2H-WS2 (P63/mmc), Na on W's site; DD-RSH-CAM; d_min(Na–S), q = 0 2.53 angstrom; Na dopant offset from the lattice site at q = 0 0.04 angstrom; d_min(Na–S), q = -1 2.53 angstrom; Na dopant offset from the lattice site at q = -1 0.01 angstrom